| Formula | Space group | Case | Functional | Workfunction [eV] |
|---|---|---|---|---|
| tetragonal Sc5Zn4Al intermetallic | P4/mmm | (110) surface plane, 9.3 Å film | PBEsol | 3.83 |
| tetragonal Mg2Au3Bi intermetallic | P4/mmm | (110) surface plane, 9.4 Å film | MS1 | 4.13 |